{"formula": "YLuAgO2", "sg": "I4mm", "xc": "DFT-PBEsol", "stiffness matrix element C33 [GPa]": 129.4, "stiffness matrix element C44 [GPa]": 21.31, "Voigt-Reuss-Hill Poisson ratio ν_VRH": 0.310, "polycrystalline longitudinal sound velocity [km s⁻¹]": 4.198, "polycrystalline shear wave velocity [km s⁻¹]": 2.201, "Debye temperature from elastic constants [K]": 284.4}
{"formula": "Hf1 N2 O1 Zr1", "sg": "I4mm", "xc": "DFT-PBEsol", "stiffness matrix element C33 [GPa]": 277.8, "stiffness matrix element C44 [GPa]": 18.71, "Voigt-Reuss-Hill Poisson ratio ν_VRH": 0.384, "polycrystalline longitudinal sound velocity [km s⁻¹]": 5.997, "polycrystalline shear wave velocity [km s⁻¹]": 2.603, "Debye temperature from elastic constants [K]": 338.4}